First-principles data

BaPdZnAl (R3m); DFT (PBEsol); Debye temperature ΘD from the average sound velocity: 213.3 K
YScPt (P31m); DFT (PBEsol); mean density of states in a window of roughly ±0.4 eV centred on EF: 0.996 states/eV per atom
La4YIn5 (P4/mmm); hybrid DFT (HSE06); mean density of states in a window of roughly ±0.2 eV centred on EF: 0.364 states/eV per atom
MgCd2Zn3Se6 (P3m1), neutral missing zinc atom (site 1 of 3), 36-atom cell, from the pure elements; DFT (PBEsol); E_f: 3.3 eV
Hf4MnFe3 (P4/mmm), (110) surface, 6.6 Å film; DFT (r2SCAN); magnetization M: 0.7 μB per atom
PdPtSn (P-62m), bismuth dopant on a tin site (next to 6 Pd and 3 Pt), 1 in 9; DFT (PBEsol); substitution energy E_sub: 1.1 eV
Ca6Sn2O (Fm-3m), manganese dopant on a tin site, 1 in 8; DD-RSH-CAM (remark: doubtful: the k-mesh, or the interpolation on it, may be too coarse); calculated energy separation between the highest filled and lowest empty states: 0.196 eV; M_tot per cell: 1 μ_B; maximum local spin moment: 4.516 μ_B
Cu2HgSnTe4 (I-42m), thallium dopant on a mercury site, 1 in 5; optB86b-vdW; calculated energy separation between the highest filled and lowest empty states: 0.000 eV
Cd2STe (I-42d); Stillinger-Weber (force field); isotropic shear modulus μ (Hill approximation): 26.89 GPa; Young's modulus (Voigt–Reuss–Hill average): 68.29 GPa; single-crystal elastic constant C11: 79.56 GPa; single-crystal elastic constant C12: 36.87 GPa; single-crystal elastic constant C13: 34.01 GPa; single-crystal elastic constant C33: 76.50 GPa
B6PAs3Sb2 (P3m1); DFT (r2SCAN); unit-cell edge length a: 3.472 angstrom; c-axis lattice parameter: 17.01 angstrom
SrRu2Ga5 (C2/m); hybrid DFT (HSE06); calculated Eg: 0.0 eV
Sr2Ir, (110) film, about 8 Å thick; PBEsol+SOC; work function Φ: 2.8 eV
Nb8V2Mo, (100) film, about 8 Å thick (on the ordered crystal's own axes), with Ti for the outermost V; DFT (PBEsol); work function Φ: 3.7 eV
La3InSn3 (C2/m), (001) surface, 14.7 Å film; EV93; mean density of states in a window of roughly ±0.2 eV centred on EF: 0.574 states/eV per atom
InAlSe3, sheet; r2SCAN+rVV10 (remark: doubtful); VBM depth below vacuum: 6.5 eV
Ga4NAs3 (Amm2), neutral gallium self-interstitial, 32-atom cell, from the pure elements; MACE-MPA-0 (machine-learned potential); E_f: 0.5 eV